First-principles data

a HfZr₂N(100) slab (Cmc2₁, No. 36) (6.4 Å thin film) was studied in MACE-MPA-0 (machine-learned potential), where its surface energy σ equals 1.96 J m-2.
A (100) thin film of SrScIn (about 7 Å thick, orientation given in the ordered crystal's axes, with magnesium in place of the outermost indium) was studied in DFT-PBEsol, where its WF equals 3.01 eV.
Within DFT-r2SCAN, NiF3 (R-3) is found to have an E_form of -1.95 eV per atom.
Within DFT-HSE06, Nb2Al3Pt3 (Pmmn) is found to have a Debye temperature (elastic) of 365.2 K.